{"compound": "near-interface regular Si–O bond, a-SiO2 on a-InGaZnO4", "system": "0.1 Å into the amorphous InGaZnO4 from interface 2, total charge 0, reaction: Si-O + H2O → Si-OH + H-O", "method": "r2SCAN", "remark": "one path at one site in one model; not checked against measurements", "forward reaction barrier [eV]": 1.55}
{"compound": "Ca/Ta co-substituted wurtzite AlN with cation-site fractions of 25% Ca and 12.5% Ta", "system": "no applied stress, one SQS realization with cell contents Al30Ca12Ta6N48", "method": "r2SCAN", "remark": "the same calculation in r2SCAN+rVV10 missed its lab check", "kt2 (electromechanical coupling) [%]": 19.7}
{"compound": "gas-phase dissociative electron attachment e⁻ + BBr3(PMe3) → BBr2(PMe3) + Br⁻", "method": "ωB97M-V//ωB97X-D3(BJ)", "remark": "not checked against measurements", "E_th (thermochemical, 0 K) [eV]": 0.68}
{"compound": "CHCCHCHC adsorbed on the Cu (111) facet", "method": "r2SCAN+rVV10//rev-vdW-DF2", "remark": "the same calculation in rev-vdW-DF2 missed its lab check", "E_f (vs. CH4(g), H2(g)) [eV]": 8.42}
{"compound": "NH2/H-terminated AlN(10-10) (one NH2 on each surface Al, one H on each surface N)", "system": "band of the Mo-O stretch of O bonded to Mo (mixed with the twist of NH2 bonded to Al and Mo; bend of NH bonded to three Al; the lower in wavenumber of 2 such; one mode per cell) at the reacting site after the step N-H* + MoO2Cl2 → N-MoO2Cl* + HCl, 0.9 nm² per periodic cell", "method": "PBEsol", "remark": "the product may have lower forms", "mean length of the bonds involved in the stretch [Å]": 1.738}
{"compound": "β-Si3N4(0001) with mixed NH2 (6.0 per nm²) and NH (6.0 per nm²) termination", "system": "reaction N-AlMe2* + NH3 + NH3 → N-AlMe(NH2)* + CH4 + NH3 (co-reactant's ligand exchange; following N-H* + AlMe3 → N-AlMe2* + CH4; the grafted Al is bonded to one N and two NH2 of the surface), in-plane supercell area 1.50 nm²", "method": "r2SCAN+rVV10", "minimum possible magnitude of the imaginary frequency at the saddle point [cm⁻¹]": 1049}
{"compound": "Y4RuCd", "space_group": "#216", "system": "at the r2SCAN equilibrium geometry", "method": "PBEsol + Boltzmann transport with a constant mean free path", "remark": "the same calculation in r2SCAN missed its lab check", "ordinary low-field Hall coefficient R_H at 295 K (negative for electrons) [×10⁻¹⁰ m³/C]": 2.42}
{"compound": "amorphous Si36O75H6 cell representing SiO2 with one OH per six silicon atoms", "system": "reaction Si-OH + HCl → Si-Cl + H2O of one molecule with one Si-OH bond, one typical bond, r(Si–O) = 1.62 Å, CN(attacked Si) = 4 O, CN(leaving O) = 1 H + 1 Si, θ at O = 122° relative to the bond", "method": "r2SCAN on r2SCAN+rVV10 geometries", "remark": "the same calculation in r2SCAN+rVV10 missed its lab check on reaction energies; the glass is a bond-switching model", "reaction energy E_rxn (w.r.t. the isolated molecule and bare glass, by-product outgassed, negative if downhill) [eV]": 0.43}
{"compound": "hydroxylated α-Al2O3(0001) slab carrying 15.3 bridging OH groups per square nanometer of surface", "system": "N atom (in C4H13N2Si; bonded to 2 C and Si; accepting an H bond from O; one of 2 alike) of the adsorbed product of the step O-H* + SiH(NMe2)3 → O-SiH(NMe2)2* + HNMe2, adsorption density 0.73 nm⁻²", "method": "PBEsol ΔSCF on r2SCAN+rVV10 geometries", "remark": "its lab check passed, but had no case like this; the product may have lower forms", "N 1s core ionization energy (relative to the vacuum level of the surface with no adsorbate, calibrated using one experimental peak) [eV]": 403.23}
{"compound": "CaPtSn", "space_group": "#62", "system": "crystal structure from r2SCAN, cell edges b, a, c in order of increasing length", "method": "r2SCAN", "ballistic conductance per unit area across the (001) plane [×10¹⁵ S/m²]": 0.384, "ballistic conductance per unit area across the (100) plane [×10¹⁵ S/m²]": 0.272, "ballistic conductance per unit area across the (010) plane [×10¹⁵ S/m²]": 0.410, "ballistic conductance per unit area across the (110) plane [×10¹⁵ S/m²]": 0.375, "ballistic conductance per unit area across the (101) plane [×10¹⁵ S/m²]": 0.352, "ballistic conductance per unit area across the (011) plane [×10¹⁵ S/m²]": 0.423}
{"compound": "gaseous IrClBr2", "system": "name: dibromochloroiridium", "method": "PBE0-D3(BJ)//ωB97X-D3(BJ)", "relative electronic energy of the singlet (triplet = 0) [eV]": 0.28, "electronic energy difference E(quintet) − E(triplet) [eV]": 0.34}
{"compound": "gas-phase EI fragmentation ZrF(NH2) + e⁻ → [Zr(NH2)]⁺ + F + 2e⁻", "method": "PBE0-D3(BJ)//ωB97X-D3(BJ)", "remark": "not checked against measurements; a ground state's spin is unsure", "E_th (thermochemical, 0 K) [eV]": 12.61}